DFT results

Nb₅EuK₂O₁₅ (Pbam, orthorhombic)
functional: HSE06
calculated minimum direct energy gap: 2.64 eV